Calculated properties

crystal  space group  method  remark  enthalpy of formation [eV atom⁻¹]
PtZnCo7  #44  PET-OMat-S (machine-learned potential)  -  0.0
MgInSnBi  P4mm  r²SCAN  -  0.0
AgIn4  #87  OFR2  doubtful: it includes the strain energy of another functional's geometry  0.0
InAlS3  Cmc21  TM  doubtful: it includes the strain energy of another functional's geometry  -0.9
Zr4Zn6AlSn5  #69  OFR2  doubtful: it includes the strain energy of another functional's geometry  -0.3
pyrite-type GeN2  -  SCAN  doubtful: it includes the strain energy of another functional's geometry  0.2
CdPSe2S  #12  r²SCAN+D3(BJ)-ATM  -  -0.5
Mg14YSc  #123  HSE  -  0.0
MgHg3Te4  R3m  r²SCAN+D3(BJ)-ATM+SOC  doubtful: it includes the strain energy of another functional's geometry  -0.4
TaNbMo2Se8  #8  r²SCAN+D3(BJ)  -  -0.8
MoCu  #123  GGA-PBEsol  -  0.2
Sr3V2O8  #166  LAK  doubtful: it includes the strain energy of another functional's geometry  -3.2